Task: estimate the r²SCAN+rVV10 result for CeNa₃Se₆U₂ (space group C2/m).
Answer: magnetisation 0.25 T